First-principles data

The adsorbed product of the step SiH2(NHtBu)2 → SiH2(NHtBu)* + NHtBu* on clean TiN(100) surface (coverage 0.86 per nm²) was studied in r²SCAN on r²SCAN+rVV10 geometries (remark: the program warned about the relaxation's electronic state; the product may have lower forms), where its work function with the adsorbate equals 2.34 eV.